[PBEsol+SOC] CrSiO₃ in Pmma, parallel spin alignment: magnetic moment = 0.8 Bohr magnetons per atom
[DFT-PBEsol] CoPtAgAl₃ in I4/mmm, at the lattice parameters of CoNiAgAl₃: magnetic moment = 0.1 Bohr magnetons per atom
[DFT-PBEsol] PdCrO4 in Cmmm, spins up-up-down: magnetic moment = 0.1 Bohr magnetons per atom
[rVV10] TiZrVTe₆ in Cm, (001) biaxial strain, ε_∥ = +1.6%, ε_⊥ = 0: magnetic moment = 0.2 Bohr magnetons per atom